DFT results

* lanthanum niobium oxide (LaNb7O12) in P2_1/c, No. 14, n-type carriers: HSE06 S at carrier concentration 1e+18 cm⁻³ and T = 600 K -675 uV/K, S at carrier concentration 1e+19 cm⁻³ and T = 600 K -476 uV/K, S at carrier concentration 1e+20 cm⁻³ and T = 600 K -278 uV/K, S at carrier concentration 1e+21 cm⁻³ and T = 600 K -85 uV/K
* Cu2In2TeS3 in C2, No. 5, n-type carriers: HSE06 + spin-orbit coupling S at carrier concentration 1e+18 cm⁻³ and T = 600 K -331 uV/K, S at carrier concentration 1e+19 cm⁻³ and T = 600 K -153 uV/K, S at carrier concentration 1e+20 cm⁻³ and T = 600 K -50 uV/K
* Ba2MgSbAs in Cmc21, holes: HSE06 + spin-orbit coupling S at carrier concentration 1e+18 cm⁻³ and T = 600 K 560 uV/K, S at carrier concentration 1e+19 cm⁻³ and T = 600 K 365 uV/K, S at carrier concentration 1e+20 cm⁻³ and T = 600 K 186 uV/K, S at carrier concentration 1e+21 cm⁻³ and T = 600 K 57 uV/K
* cubic perovskite cesium lead chloride, holes: r2SCAN + spin-orbit coupling S at carrier concentration 1e+18 cm⁻³ and T = 600 K 363 uV/K, S at carrier concentration 1e+19 cm⁻³ and T = 600 K 180 uV/K, S at carrier concentration 1e+20 cm⁻³ and T = 600 K 63 uV/K
* magnesium zinc selenide (MgZnSe2) in I-42d, No. 122, holes: r2SCAN + spin-orbit coupling S at carrier concentration 1e+18 cm⁻³ and T = 600 K 652 uV/K, S at carrier concentration 1e+19 cm⁻³ and T = 600 K 455 uV/K, S at carrier concentration 1e+20 cm⁻³ and T = 600 K 263 uV/K, S at carrier concentration 1e+21 cm⁻³ and T = 600 K 111 uV/K
* copper tantalum niobium sulfide (Cu6TaNbS8) in P-4m2, No. 115, n-type carriers: HSE06 + spin-orbit coupling S at carrier concentration 1e+18 cm⁻³ and T = 600 K -681 uV/K, S at carrier concentration 1e+19 cm⁻³ and T = 600 K -483 uV/K, S at carrier concentration 1e+20 cm⁻³ and T = 600 K -290 uV/K, S at carrier concentration 1e+21 cm⁻³ and T = 600 K -118 uV/K
* Ca2BN2H in Pnma, electrons: r2SCAN + spin-orbit coupling S at carrier concentration 1e+18 cm⁻³ and T = 600 K -684 uV/K, S at carrier concentration 1e+19 cm⁻³ and T = 600 K -486 uV/K, S at carrier concentration 1e+20 cm⁻³ and T = 600 K -291 uV/K, S at carrier concentration 1e+21 cm⁻³ and T = 600 K -117 uV/K
* HgCd2Se2S in Cmc2_1, No. 36, holes: HSE06 + spin-orbit coupling S at carrier concentration 1e+18 cm⁻³ and T = 600 K 608 uV/K, S at carrier concentration 1e+19 cm⁻³ and T = 600 K 411 uV/K, S at carrier concentration 1e+20 cm⁻³ and T = 600 K 224 uV/K, S at carrier concentration 1e+21 cm⁻³ and T = 600 K 94 uV/K
* AgVOF4 in P2_1/c, No. 14, n-type carriers: HSE06 + spin-orbit coupling (remark: The electrons are so heavy that they may hop rather than move in bands, which the calculation assumes) S at carrier concentration 1e+18 cm⁻³ and T = 600 K -864 uV/K, S at carrier concentration 1e+19 cm⁻³ and T = 600 K -666 uV/K, S at carrier concentration 1e+20 cm⁻³ and T = 600 K -467 uV/K, S at carrier concentration 1e+21 cm⁻³ and T = 600 K -265 uV/K
* YbMgGa4 in P-6m2, holes: HSE06 + spin-orbit coupling S at carrier concentration 1e+18 cm⁻³ and T = 600 K -17 uV/K, S at carrier concentration 1e+19 cm⁻³ and T = 600 K -17 uV/K, S at carrier concentration 1e+20 cm⁻³ and T = 600 K -16 uV/K, S at carrier concentration 1e+21 cm⁻³ and T = 600 K -10 uV/K
* InGaF4 in C2/c, electrons: HSE06 + spin-orbit coupling S at carrier concentration 1e+18 cm⁻³ and T = 600 K -515 uV/K, S at carrier concentration 1e+19 cm⁻³ and T = 600 K -320 uV/K, S at carrier concentration 1e+20 cm⁻³ and T = 600 K -159 uV/K, S at carrier concentration 1e+21 cm⁻³ and T = 600 K -93 uV/K
* Cu2CdGeTe3Se in Cm, No. 8, holes: HSE06 + spin-orbit coupling S at carrier concentration 1e+18 cm⁻³ and T = 600 K 494 uV/K, S at carrier concentration 1e+19 cm⁻³ and T = 600 K 328 uV/K, S at carrier concentration 1e+20 cm⁻³ and T = 600 K 164 uV/K, S at carrier concentration 1e+21 cm⁻³ and T = 600 K 64 uV/K